DFT results

[DFT-LDA] BaMgS2O8 [R-3], neutral S vacancy, 48-atom cell, from the pure elements (remark: doubtful: it includes the strain energy of another functional's geometry): defect formation energy = 14.0 eV
[HSE06 hybrid DFT] Pd4Cu3Ga [I4/mmm, tetragonal], neutral Pd_Ga center, 32-atom simulation cell, with respect to the elemental phases (remark: doubtful: it includes the strain energy of another functional's geometry): defect formation energy = 2.3 eV